DFT results

compound	case	method	remark	result
4H-SiC (P63mc) with As on 2.78% of the C sites (1.3×10²¹ cm⁻³)	periodic array of neutral dopants, site beside 4 Si (hexagonal), at the undoped r2SCAN lattice, site symmetry 3m, no spin-orbit coupling	LAK on r²SCAN geometries	not checked against measurements; another form is close in energy, and other methods may prefer it	dopant-induced energy shift of the lowest-lying state split from the valence-band edge -0.434 eV; spectral weight of the lowest sublevel of the split valence band edge 13 %; energy of the second-lowest VBM-derived level in the doped crystal relative to the undoped VBM 0.103 eV; Bloch spectral weight of the second level of the split VBM in order of increasing energy 84 %
dissociative electron capture by gaseous MoF₂Cl₂ to give MoFCl₂ + F⁻	-	CCSD(T)//ωB97X-D3(BJ)	not checked against measurements	reaction threshold energy from thermochemistry at 0 K 1.20 eV
SiHCl₂* dissociation into SiHCl* and Cl* on the Si-terminated C49-TiSi₂(021) surface (a < c < b)	-	rev-vdW-DF2	not checked against measurements	reaction energy with each species adsorbed separately -0.45 eV
Me3Ga adsorbed on adsorbate-free Al(111)	coverage 0.91 per nm², intact	r²SCAN+rVV10	at best metastable, as a reacted form is lower in r2SCAN+rVV10	shortest Ga(adsorbate)-Al(surface) bond length 3.00 Å; largest change in gallium-carbon bond length on adsorption 0.042 Å
Co(0001) (clean surface)	ordered monolayer of the carboxylic acid C13H26O2 (R-COOH → RCOO* + ½ H2, R = dodecyl), 4.76 molecules per nm², 1 per cell	r²SCAN+rVV10 on rev-vdW-DF2 geometries	not checked against measurements; uncertain by about 0.2 μB	Δμ_spin of the ferromagnetic slab (coated − uncoated) 0.2 μB per molecule
free-standing (100) film of 8 cation layers cut from body-centred tetragonal (P42/mnm) ZnO	indexed on a 5.5 × 5.5 × 3.3 Å cell, bare	r²SCAN+rVV10	the same calculation in HSE06 missed its lab check; the k-mesh can miss a band edge	bulk-referenced ionization potential (average of the two surfaces) 6.08 eV
the gas-phase reaction B(iPr)Cl2 → BHCl2 + propene	-	PBE0-D3(BJ)	-	size of the imaginary frequency along the reaction coordinate at the transition state 490 cm⁻¹; dTS(C-H), breaking bond 1.727 Å; dTS(B-C), breaking bond 1.791 Å; RTS(B-H) for bond formation 1.234 Å
freestanding (111)-oriented Hf₀.₅Zr₀.₅O₂ thin film 5 cation layers thick, cut from the ferroelectric orthorhombic Pca2_1 phase	polar axis c, Hf and Zr in alternate planes, with 3 H2O taken up on each face per 45 Å² cell	r²SCAN+rVV10	not checked against measurements	cation interlayer distance d_1,2, counted from the positive polar face 2.984 Å; cation interlayer distance d_2,3, counted from the positive polar face 2.968 Å; cation interlayer distance d_3,4, counted from the positive polar face 2.964 Å; cation interlayer distance d_4,5, counted from the positive polar face 2.956 Å